Simulation summary

- gaseous GaMe2(SiCl3), name: dimethyl(trichlorosilyl)gallium: G0W0@ωB97X-D3(BJ)//ωB97X-D3(BJ) (remark: not checked against measurements) binding energy of occupied level 8 (counted from the highest, with levels of like energy grouped) 14.3 eV, binding energy of occupied level 9 (counted from the highest, with levels of like energy grouped) 14.4 eV, binding energy of occupied level 10 (counted from the highest, with levels of like energy grouped) 14.7 eV, binding energy of occupied level 11 (counted from the highest, with levels of like energy grouped) 17.4 eV, binding energy of occupied level 12 (counted from the highest, with levels of like energy grouped) 22.3 eV, binding energy of occupied level 13 (counted from the highest, with levels of like energy grouped) 25.0 eV
- gaseous ZnFI, name: fluoroiodozinc: G0W0@ωB97X-D3(BJ)//ωB97X-D3(BJ) (remark: not checked against measurements) binding energy of occupied level 8 (counted from the highest, with levels of like energy grouped) 34.9 eV
- gaseous AlMeI2, name: diiodo(methyl)aluminium: G0W0@ωB97X-D3(BJ)//ωB97X-D3(BJ) (remark: not checked against measurements) binding energy of occupied level 8 (counted from the highest, with levels of like energy grouped) 14.5 eV, binding energy of occupied level 9 (counted from the highest, with levels of like energy grouped) 21.0 eV, binding energy of occupied level 10 (counted from the highest, with levels of like energy grouped) 21.8 eV, binding energy of occupied level 11 (counted from the highest, with levels of like energy grouped) 22.0 eV
- gaseous GaMe2(NHtBu), name: (tert-butylamido)dimethylgallium: G0W0@ωB97X-D3(BJ)//ωB97X-D3(BJ) (remark: not checked against measurements) binding energy of occupied level 8 (counted from the highest, with levels of like energy grouped) 13.7 eV, binding energy of occupied level 9 (counted from the highest, with levels of like energy grouped) 14.0 eV, binding energy of occupied level 10 (counted from the highest, with levels of like energy grouped) 14.4 eV, binding energy of occupied level 11 (counted from the highest, with levels of like energy grouped) 15.1 eV, binding energy of occupied level 12 (counted from the highest, with levels of like energy grouped) 15.5 eV, binding energy of occupied level 13 (counted from the highest, with levels of like energy grouped) 15.9 eV
- gaseous InMe2(nBu), name: butyldimethylindium: G0W0@ωB97X-D3(BJ)//ωB97X-D3(BJ) (remark: not checked against measurements) binding energy of occupied level 8 (counted from the highest, with levels of like energy grouped) 14.4 eV, binding energy of occupied level 9 (counted from the highest, with levels of like energy grouped) 14.7 eV, binding energy of occupied level 10 (counted from the highest, with levels of like energy grouped) 16.0 eV, binding energy of occupied level 11 (counted from the highest, with levels of like energy grouped) 19.0 eV, binding energy of occupied level 12 (counted from the highest, with levels of like energy grouped) 20.3 eV, binding energy of occupied level 13 (counted from the highest, with levels of like energy grouped) 21.3 eV
- gaseous TeO2Cl2, name: dichlorodioxotellurium: G0W0@ωB97X-D3(BJ)//ωB97X-D3(BJ) (remark: not checked against measurements) binding energy of occupied level 8 (counted from the highest, with levels of like energy grouped) 16.3 eV, binding energy of occupied level 9 (counted from the highest, with levels of like energy grouped) 20.3 eV, binding energy of occupied level 10 (counted from the highest, with levels of like energy grouped) 26.7 eV, binding energy of occupied level 11 (counted from the highest, with levels of like energy grouped) 27.2 eV, binding energy of occupied level 12 (counted from the highest, with levels of like energy grouped) 29.5 eV, binding energy of occupied level 13 (counted from the highest, with levels of like energy grouped) 31.2 eV
- gaseous SnMe(NH2), name: amido(methyl)tin: G0W0@ωB97X-D3(BJ)//ωB97X-D3(BJ) (remark: not checked against measurements) binding energy of occupied level 8 (counted from the highest, with levels of like energy grouped) 25.8 eV
- gaseous ZnH(OtBu), name: (tert-butoxo)hydridozinc: G0W0@ωB97X-D3(BJ)//ωB97X-D3(BJ) (remark: not checked against measurements) binding energy of occupied level 8 (counted from the highest, with levels of like energy grouped) 14.0 eV, binding energy of occupied level 9 (counted from the highest, with levels of like energy grouped) 15.3 eV, binding energy of occupied level 10 (counted from the highest, with levels of like energy grouped) 15.4 eV, binding energy of occupied level 11 (counted from the highest, with levels of like energy grouped) 15.4 eV, binding energy of occupied level 12 (counted from the highest, with levels of like energy grouped) 17.2 eV, binding energy of occupied level 13 (counted from the highest, with levels of like energy grouped) 17.3 eV
- gaseous GaMe2(iPr), name: isopropyldimethylgallium: G0W0@ωB97X-D3(BJ)//ωB97X-D3(BJ) (remark: not checked against measurements) binding energy of occupied level 8 (counted from the highest, with levels of like energy grouped) 15.2 eV, binding energy of occupied level 9 (counted from the highest, with levels of like energy grouped) 18.8 eV, binding energy of occupied level 10 (counted from the highest, with levels of like energy grouped) 21.7 eV, binding energy of occupied level 11 (counted from the highest, with levels of like energy grouped) 22.1 eV, binding energy of occupied level 12 (counted from the highest, with levels of like energy grouped) 24.5 eV, binding energy of occupied level 13 (counted from the highest, with levels of like energy grouped) 25.2 eV
- gaseous Bi(OH)3, name: trihydroxobismuth: G0W0@ωB97X-D3(BJ)//ωB97X-D3(BJ) (remark: not checked against measurements) binding energy of occupied level 8 (counted from the highest, with levels of like energy grouped) 29.9 eV, binding energy of occupied level 9 (counted from the highest, with levels of like energy grouped) 30.7 eV
- gaseous AlCl3(PMe3), name: trichloro(trimethylphosphine)aluminium: G0W0@ωB97X-D3(BJ)//ωB97X-D3(BJ) (remark: not checked against measurements) binding energy of occupied level 8 (counted from the highest, with levels of like energy grouped) 14.7 eV, binding energy of occupied level 9 (counted from the highest, with levels of like energy grouped) 14.9 eV, binding energy of occupied level 10 (counted from the highest, with levels of like energy grouped) 15.4 eV, binding energy of occupied level 11 (counted from the highest, with levels of like energy grouped) 16.1 eV, binding energy of occupied level 12 (counted from the highest, with levels of like energy grouped) 16.5 eV, binding energy of occupied level 13 (counted from the highest, with levels of like energy grouped) 19.1 eV
- gaseous SnH2(NHMe2), name: (dimethylamine)dihydridotin: G0W0@ωB97X-D3(BJ)//ωB97X-D3(BJ) (remark: not checked against measurements) binding energy of occupied level 8 (counted from the highest, with levels of like energy grouped) 17.0 eV, binding energy of occupied level 9 (counted from the highest, with levels of like energy grouped) 18.0 eV, binding energy of occupied level 10 (counted from the highest, with levels of like energy grouped) 22.1 eV, binding energy of occupied level 11 (counted from the highest, with levels of like energy grouped) 24.0 eV, binding energy of occupied level 12 (counted from the highest, with levels of like energy grouped) 29.6 eV
- gaseous AlF(NH2)2, name: diamidofluoroaluminium: G0W0@ωB97X-D3(BJ)//ωB97X-D3(BJ) (remark: not checked against measurements) binding energy of occupied level 8 (counted from the highest, with levels of like energy grouped) 26.4 eV, binding energy of occupied level 9 (counted from the highest, with levels of like energy grouped) 35.8 eV
- gaseous Mg(NEtMe)(OH), name: (ethylmethylamido)(hydroxo)magnesium: G0W0@ωB97X-D3(BJ)//ωB97X-D3(BJ) (remark: not checked against measurements) binding energy of occupied level 8 (counted from the highest, with levels of like energy grouped) 14.9 eV, binding energy of occupied level 9 (counted from the highest, with levels of like energy grouped) 15.7 eV, binding energy of occupied level 10 (counted from the highest, with levels of like energy grouped) 15.8 eV, binding energy of occupied level 11 (counted from the highest, with levels of like energy grouped) 16.0 eV, binding energy of occupied level 12 (counted from the highest, with levels of like energy grouped) 19.2 eV, binding energy of occupied level 13 (counted from the highest, with levels of like energy grouped) 21.2 eV